## Pt12AlGa3 (space group P-42m, #111)
BEEF-vdW results
remark: doubtful: it includes the strain energy of another functional's geometry
alloy formation enthalpy from the I4/mcm parent compounds Pt3Al and Pt3Ga: -0.213 meV atom⁻¹